compound & space group & theory & remark & hole mass (harmonic mean over directions) [m_e] \\
\hline
cubic Ca$_3$SiO$_5$ (tricalcium silicate) & P-43m, no. 215 & r²SCAN+rVV10 & doubtful & 2.350 \\